{"formula": "Cd3MgS2Te2", "sg": "Pmm2", "case": "(100) plane strained biaxially by -0.8%", "xc": "HSE", "computed band gap [eV]": 1.66}